crystal; space group; case; method; remark; ionization energy [eV]
(101) AlLiK2P2 surface; Ibam; top layer KP, then LiAl, from the bulk band edges; r2SCAN; -; 3.6
(001) SrZnCrP2O8 surface; P-1; top layer Sr, then O, from the bulk band edges; HSE06; -; 4.1
FeRh2S4; Fd-3m; (111) surface, ending in Rh over Fe, from the bulk band edges; r2SCAN; -; 3.9
(20-1) Zn4Cu2Sr9O14 surface; C2/m; top layer O, then O and Sr, from the bulk band edges; HSE06; -; 5.6
KNa2FeO3; Pnma; (100) surface, ending in half a plane of Na4O2 over KFeO, from the bulk band edges; HSE06; -; 4.1
(010) MgBaF4 surface; Cmc21; top layer F, then F and Ba, from the bulk band edges; r2SCAN; -; 8.8
(110) NH4CoPO4·H2O surface; Pmn21; top layer H, then half a plane of H, O and O, from the bulk band edges; r²SCAN+U+rVV10; -; 5.3
(110) SnZnSbP surface; Cc; top layer half a plane of Sb, then Zn, from the bulk band edges; r²SCAN+rVV10; -; 4.6
Ag3TaTe4; P-43m; (111) surface, ending in Ta over 4 Te, from the bulk band edges; HSE06; -; 4.5
Nb3O5; Cc; (102) surface, ending in Nb3O5 over Nb3O5, from the bulk band edges; r2SCAN; -; 4.3
(110) Bi4Au3Nd3 surface; I-43d; top layer half a plane of Bi, then NdAu, from the bulk band edges; r²SCAN+rVV10; 4f levels left out; 4.6
(10-1) K2H6TeO10Se surface; C2/c; top layer K, then H, from the bulk band edges; HSE06; -; 7.4
(010) Cs2Te2 surface; Pbam; top layer Cs, then Te, from the bulk band edges; HSE06; -; 3.2
(11-20) Sc7BCl12 surface; R3; top layer Cl, then Cl and Cl, from the bulk band edges; HSE06; -; 4.4
(11-3) OsY6I10 surface; P-1; top layer 4 I (out of Y4OsI10), then Y, Y4OsI6 (out of Y4OsI10) and Y, from the bulk band edges; HSE06; -; 4.5
(001) Li2O2 surface; C2/m; top layer Li, then O, from the bulk band edges; r2SCAN; -; 4.4
(311) V2TiO4 surface; Fd-3m; top layer V, then 4 O, from the bulk band edges; r²SCAN+U; -; 3.6
C18H20Cu2I2N2O4S2; P-1; (01-2) surface, ending in H over H, O, C, H, H, HI, CH, H, C2OH and CNS, from the bulk band edges; r²SCAN+rVV10; -; 4.7
(001) In3Sc2YSe6 surface; C2/m; top layer half a plane of In, then 3 Se, from the bulk band edges; HSE06; -; 3.7
(01-12) PtPbF6 surface; R-3m; top layer F, then 2 F, from the bulk band edges; HSE06; -; 9.4
(10-4) Sn3In4O12 surface; P1; top layer O, then 4 O, from the bulk band edges; HSE06; -; 7.9
(100) Al2InN3 surface; Cmc21; top layer InN, then Al, from the bulk band edges; HSE06; -; 6.1
(101) BiAgF4 surface; P4/mmm; top layer F, then F and AgBi, from the bulk band edges; HSE06; -; 7.6
(001) LiHSeO3 surface; P212121; top layer O, then H, from the bulk band edges; r2SCAN; -; 6.7